First-principles data

Y3LaSb2Se2 in Pm by r2SCAN => density of states within about 0.4 eV of the Fermi energy 0.395 states/eV per atom, Γ-point frequency of the computational cell's topmost phonon branch 184.2 1/cm, alloy formation enthalpy from the R-3m parent compounds La2SbSe and Y2SbSe 9.897 meV per atom
Al6Ir2CoTi3 in Cmmm, P = 15 GPa by rev-vdW-DF2 => density of states within about 0.4 eV of the Fermi energy 0.605 states/eV per atom
Co2LaBSi in I4mm by rev-vdW-DF2 => density of states within about 0.4 eV of the Fermi energy 0.581 states/eV per atom
MoWSn2Se8 in P3m1, lattice fixed to that of Sn2WMoS8 by LDA => density of states within about 0.4 eV of the Fermi energy 0.302 states/eV per atom
SnTaSe4 in P2/m by r2SCAN => density of states within about 0.4 eV of the Fermi energy 0.330 states/eV per atom
RuWV2Ta2 in P4mm by r2SCAN+SOC => density of states within about 0.4 eV of the Fermi energy 0.642 states/eV per atom, alloy formation enthalpy from the P4/mmm parent compounds Ta4WRu and V4WRu 26.30 meV per atom
NiMg2N2 in Fmmm by LDA => density of states within about 0.4 eV of the Fermi energy 0.522 states/eV per atom, maximum site-projected spin moment 0.647 μ_B
Zr2CB in P4mm by LDA => density of states within about 0.4 eV of the Fermi energy 0.388 states/eV per atom
Sn2Ge4Si3C3 in Cm by r2SCAN => density of states within about 0.4 eV of the Fermi energy 0.146 states/eV per atom, Γ-point frequency of the computational cell's topmost phonon branch 614.0 1/cm, alloy formation enthalpy from the P3m1 parent compounds Ge2SiC and Sn2SiC 12.11 meV per atom
Sn7C in P-43m by PBEsol => density of states within about 0.4 eV of the Fermi energy 0.379 states/eV per atom, Hill-averaged shear modulus G_H 16.53 GPa, polycrystalline Young's modulus (Hill) 44.80 GPa, Γ-point frequency of the computational cell's topmost phonon branch 431.7 1/cm, alloy formation energy referenced to the Fd-3m phases of carbon and tin 396.7 meV per atom, Poisson's ratio (Voigt–Reuss–Hill average) 0.355
Ga4Zr3LuLa2 in C222 by PBEsol => density of states within about 0.4 eV of the Fermi energy 1.079 states/eV per atom, Hill-averaged shear modulus G_H 33.69 GPa, polycrystalline Young's modulus (Hill) 88.37 GPa, Γ-point frequency of the computational cell's topmost phonon branch 225.6 1/cm, alloy formation enthalpy from the I4/mmm parent compounds LaLu2Ga2 and LaZr2Ga2 20.16 meV per atom, Poisson's ratio (Voigt–Reuss–Hill average) 0.312
Cu3HfSe4 in P-43m by AM05 => density of states within about 0.4 eV of the Fermi energy 0.680 states/eV per atom
RuCrTa2N2 in P4mm by LDA => density of states within about 0.4 eV of the Fermi energy 0.790 states/eV per atom, alloy formation enthalpy from the P4/nmm parent compounds TaCrN and TaRuN 10.59 meV per atom
Zn2ZrY in P4/mmm by HSE06 => density of states within about 0.4 eV of the Fermi energy 0.539 states/eV per atom
HfZrMoNi in P4mm by HSE06 => density of states within about 0.4 eV of the Fermi energy 0.606 states/eV per atom
corundum-type V2O3 by PBEsol => density of states within about 0.4 eV of the Fermi energy 0.514 states/eV per atom, spin polarisation of the electronic states near the Fermi level 22.56 %, maximum site-projected spin moment 0.868 μ_B; vs experimental value: ordered moment 1.2 μB (for V)
RuNbTa2 in P4/mmm by optPBE-vdW => density of states within about 0.4 eV of the Fermi energy 0.596 states/eV per atom
GeSi5C5Sn in P3m1, +1.6% biaxial strain in the (0001) plane by HSE06 => density of states within about 0.4 eV of the Fermi energy 0.084 states/eV per atom
Sn2CdZnBa2 in C2/m by PBEsol => density of states within about 0.4 eV of the Fermi energy 0.384 states/eV per atom, Hill-averaged shear modulus G_H 24.77 GPa, polycrystalline Young's modulus (Hill) 60.87 GPa, Γ-point frequency of the computational cell's topmost phonon branch 171.5 1/cm, Poisson's ratio (Voigt–Reuss–Hill average) 0.229, polycrystalline P-wave velocity 3.418 km s⁻¹
Zn3Ca2SrBa6 in Cmm2, +3% (001) biaxial strain by HSE06 => density of states within about 0.4 eV of the Fermi energy 1.036 states/eV per atom, mean in-plane stress (negative in compression) 0.742 GPa
1T-VSe2 by LDA => density of states within about 0.4 eV of the Fermi energy 0.744 states/eV per atom, spin polarisation of the electronic states near the Fermi level 5.97 %, maximum site-projected spin moment 0.410 μ_B
Ga7NSb6 in I-4m2 by TM => density of states within about 0.4 eV of the Fermi energy 0.128 states/eV per atom
Pd2Ni4ZnCd5 in I4/mmm by PBEsol => density of states within about 0.4 eV of the Fermi energy 0.419 states/eV per atom, Hill-averaged shear modulus G_H 42.51 GPa, polycrystalline Young's modulus (Hill) 115.9 GPa, Γ-point frequency of the computational cell's topmost phonon branch 232.6 1/cm, alloy formation enthalpy from the P4/mmm parent compounds PdNi2Zn3 and PdNi2Cd3 10.79 meV per atom, Poisson's ratio (Voigt–Reuss–Hill average) 0.363
MoNb5 in Cmmm by HSE06 => density of states within about 0.4 eV of the Fermi energy 0.879 states/eV per atom, Γ-point frequency of the computational cell's topmost phonon branch 244.5 1/cm